{"compound": "Ba2Ag3AuGa4", "space_group": "P-4m2", "method": "r²SCAN", "abs(CQ) for Au [MHz]": 184, "max. NQR freq. (Au) [MHz]": 92.0}
{"compound": "NbP(001)/ferroelectric orthorhombic HfO₂(100)", "method": "r2SCAN+rVV10", "remark": "this method failed a lab check: work of separation", "W_sep [J m-2]": 1.64}
{"compound": "TiMnPt₂", "space_group": "P4/mmm", "method": "r2SCAN+SOC", "μ_orb of Ti (spins ∥ c) [Bohr magnetons]": -0.012, "μ_orb of Mn (spins ∥ c) [Bohr magnetons]": 0.028, "μ_orb of Pt (spins ∥ c) [Bohr magnetons]": 0.032, "orbital moment of Ti for a-axis magnetisation [Bohr magnetons]": -0.030, "orbital moment of Mn for a-axis magnetisation [Bohr magnetons]": 0.016, "orbital moment of Pt for a-axis magnetisation [Bohr magnetons]": 0.030}
{"compound": "NbV₂Sb", "space_group": "P4₂/mmc", "method": "r²SCAN", "remark": "The state that began with all its spins parallel has lost its moments, and lies 3.4 meV per spin above this order in r2SCAN, which is far less than parallel spins do in the model. So its spins don't follow the model, and none of these values can be relied on", "asymptotic Curie temperature [K]": -791}
{"compound": "La₂SiO₅", "space_group": "C2/c", "method": "r²SCAN", "electron effective mass including polaronic renormalisation [m0]": 2.9}
{"compound": "Pd₄Pt₄Bi", "space_group": "I4/mmm", "method": "r²SCAN", "asymmetry parameter of the electric field gradient at Pd": 0.38, "principal component of the electric field gradient at the platinum site [×10²¹ V/m²]": 6.02, "asymmetry parameter of the electric field gradient at Pt": 0.48}
{"compound": "Pd₁₂CuAu₆", "space_group": "R3̄", "system": "Mössbauer signal from 197Au nuclei", "method": "r²SCAN", "gold quadrupole splitting Δ [mm/s]": -0.12, "principal component of the electric field gradient at the gold site [×10²¹ V/m²]": -1.03, "asymmetry parameter of the electric field gradient at Au": 0.86}
{"compound": "amorphous Ge28Sb13Te53Se6", "method": "r2SCAN with HSE06's shift", "remark": "a learned potential made the glass; this method failed a lab check: Tauc gap, between like materials", "calculated band gap energy by the Tauc method [eV]": 0.592}
{"compound": "MgV₄O₁₀", "space_group": "Amm2", "method": "r2SCAN+U", "root-mean-square displacement of Mg along one axis at 0 K [Å]": 0.055, "root-mean-square displacement of V along one axis at 0 K [Å]": 0.040, "root-mean-square displacement of O along one axis at 0 K [Å]": 0.064}
{"compound": "Heusler Co₂TiSi", "system": "XPS Ti 2p signal, reference: titanium, in space group 194", "method": "r²SCAN", "core-electron binding energy shift (ΔCEBE) [eV]": 0.48, "core-hole screening contribution to the binding energy shift [eV]": 0.46}
{"compound": "CsAuCl₄", "space_group": "C2/c", "system": "Mössbauer signal from 197Au nuclei", "method": "r2SCAN+rVV10", "gold quadrupole splitting Δ [mm/s]": -0.32, "principal component of the electric field gradient at the gold site [×10²¹ V/m²]": -2.78, "asymmetry parameter of the electric field gradient at Au": 0.71}
{"compound": "Y₄Mg₃Fe", "space_group": "P4/mmm", "method": "r²SCAN", "Drude plasma energy ħΩ_p [eV]": 2.38, "Fermi velocity vF (rms) [×10⁵ m/s]": 2.49, "electrical resistivity times electron MFP [×10⁻¹⁶ Ω m²]": 24.4, "smallest principal plasma frequency [eV]": 1.58, "maximum plasma frequency [eV]": 2.69}
{"compound": "CaAuSn2", "space_group": "Cmcm", "system": "197Au Mössbauer spectrum", "method": "r²SCAN", "gold quadrupole splitting Δ [mm/s]": 0.85, "principal component of the electric field gradient at the gold site [×10²¹ V/m²]": 6.93, "asymmetry parameter of the electric field gradient at Au": 0.99}
{"compound": "Ti2CrB6", "space_group": "P6/mmm", "method": "r2SCAN+SOC", "μ_orb of Cr (spins ∥ c) [Bohr magnetons]": -0.007, "orbital moment of Cr for a-axis magnetisation [Bohr magnetons]": -0.016}
{"compound": "Mg₃Ir₂Al", "space_group": "Fd3̄m", "method": "r²SCAN", "abs(CQ) for Ir [MHz]": 273, "max. NQR freq. (Ir) [MHz]": 136}
{"compound": "Hf₂N₂S", "space_group": "Immm", "system": "native nitrogen interstitial", "method": "r2SCAN with HSE06 band edges", "(-/3-) CTL below the CBM [eV]": 0.41}
{"compound": "diamond cubic Si", "space_group": "Fd-3m", "system": "interstitial Mn", "method": "r2SCAN with HSE06 band edges", "(2+/+) CTL above the VBM [eV]": 0.27, "(2+/+) CTL below the CBM [eV]": 0.88, "expt.": "Si (Fd-3m): defect level above the valence band 0.27 eV (for Mn, double donor, interstitial Mn; activation energy, capture cross-section is temperature-dependent, DLTS), defect level above the valence band 0.25 eV (for Mn, double donor (+/++), interstitial)"}
{"compound": "Sr₂CaPd₆Pt₃", "space_group": "R3̄m", "method": "r²SCAN", "asymmetry parameter of the electric field gradient at Pd": 0.19}
{"compound": "WTeSe on BiTeCl", "method": "r2SCAN+rVV10 with HSE06 band edges", "remark": "unreliable, as it has next to no gap; this method failed a lab check: barrier for holes", "valence band discontinuity ΔEv (positive if higher in the bottom layer) [eV]": -1.720}
{"compound": "Au₂CuSi", "space_group": "Imm2", "method": "r²SCAN", "principal component of the electric field gradient at the gold site [×10²¹ V/m²]": -19.0, "asymmetry parameter of the electric field gradient at Au": 0.21, "abs(CQ) for Au [MHz]": 251, "max. NQR freq. (Au) [MHz]": 126, "asymmetry parameter of the electric field gradient at Cu": 0.17}
{"compound": "Cu₂HgGeTe₂Se₂", "space_group": "C2", "method": "r2SCAN+rVV10", "root-mean-square displacement of Cu along one axis at 298 K [Å]": 0.136, "root-mean-square displacement of Hg along one axis at 298 K [Å]": 0.153, "root-mean-square displacement of Ge along one axis at 298 K [Å]": 0.102, "root-mean-square displacement of Te along one axis at 298 K [Å]": 0.109, "root-mean-square displacement of Se along one axis at 298 K [Å]": 0.110}
{"compound": "CsVMo₂O₈", "space_group": "P3̄m1", "method": "r2SCAN+SOC", "V orbital moment for magnetization along [0.50 1 0.22] [Bohr magnetons]": -0.051, "V orbital moment for magnetization along [−0.30 −0.59 1] [Bohr magnetons]": -0.049}
{"compound": "Mg₅MnO₆", "space_group": "C2/m", "method": "r2SCAN+SOC", "Mn orbital magnetic moment (spin quantization axis along b) [Bohr magnetons]": 0.003, "Mn orbital moment for magnetization along [1 0 0.03] [Bohr magnetons]": 0.003}
{"compound": "Hf₃Ru₂Pt", "space_group": "P4/mmm", "method": "r²SCAN", "principal component of the electric field gradient at the platinum site [×10²¹ V/m²]": -2.97, "asymmetry parameter of the electric field gradient at Pt": 0.00}